Calculated properties

| Formula | Space group | Case | observed | Functional | Remark | Result |
|---|---|---|---|---|---|---|
| monoclinic sodium titanium chromium sulfide (Na2TiCrS4) | P2/m | at the lattice parameters of Na2TiCrSe4 | - | MACE-MPA-0 (machine-learned potential) | - | lowest zone-centre optic mode frequency (negative when imaginary) 35.64 1/cm |
| tetragonal Rh3CuAl4 intermetallic | P4/mmm | - | - | r²SCAN | - | ρph(300 K) in the ab plane 6.008 uOhm cm; phonon-induced electrical resistivity in the c direction at 300 K 5.759 uOhm cm; electron-phonon coupling strength λ 0.130; mean free path of electrons at 300 K 41.03 nm |
| Ge3Se4O2 | P1 | -1.2% biaxial strain in the (010) plane | - | LDA | - | volume per atom 21.6 Å³ per atom |
| rhombohedral cesium niobium chloride (CsNbCl6) | R-3 | at p = 8 GPa | - | GGA-PBEsol | - | static dielectric constant ε0 9.0 |
| cubic PtCu3 intermetallic | Pm-3m | biaxial ε∥ = +2.4%, (001) plane | unstrained PtCu3 (ordered L1_2, Pm-3m): band gap 0 eV (metallic, no gap) | HSE | - | calculated band gap Eg 0.00 eV |
| monoclinic ordered Zn1.5Cd0.5OS | C2 | - | - | evGW@r2SCAN | - | calculated band gap Eg 2.63 eV |
| tetragonal ordered Zn0.8Cd0.2S | I-4m2 | - | - | GGA-PBEsol | without LO-TO splitting | top zone-centre optical mode 328 1/cm |
| Hf3TiC2N2 | P4mm | - | - | r2SCAN+SOC | - | calculated band gap Eg 0.00 eV |
| tetragonal PdPtNi2 intermetallic | P4/mmm | at the lattice parameters of FePtNi2 | - | r²SCAN | without LO-TO splitting | top zone-centre optical mode 277 1/cm |
| Ir4Bi4TeSe3 | R3 | - | - | r2SCAN+SOC | - | calculated lowest direct bandgap 0.997 eV |
| orthorhombic Mo2IrRh intermetallic | Pmm2 | - | - | GGA-PBEsol | - | DOS near EF (about ±0.2 eV) 0.712 states/eV per atom; average Fermi velocity 5.265 10⁵ m/s; Voigt–Reuss–Hill shear modulus 171.0 GPa; VRH-averaged elastic modulus E 435.0 GPa; polarization-averaged intraband plasma energy 6.793 eV; product of resistivity and electron mean free path, averaged over directions 6.689 10⁻¹⁶ Ω m² |
| orthorhombic ZrNb2 intermetallic | Cmcm | - | - | HSE | - | DOS near EF (about ±0.2 eV) 0.995 states/eV per atom |
| SrCuGa | P4/nmm | on the lattice of SrRhGa | - | HISS | - | calculated band gap Eg 0.00 eV |
| Mo3RuN4 | P-3m1 | - | - | GGA-PBEsol | - | DOS near EF (about ±0.2 eV) 0.611 states/eV per atom |
| tetragonal ordered InAs0.8Sb0.2 | I-4 | [001]–[110] shear strain: +2.4% | - | GGA-PBEsol | - | calculated band gap Eg 0.00 eV |
| rhombohedral SrPd intermetallic | R-3m | - | - | HSE | - | volume per atom 34.8 Å³ per atom |